Simulation summary

Compound  Space group  Theory  Bulk modulus K [GPa]
AgHgI₃  Cc  r2SCAN+rVV10  16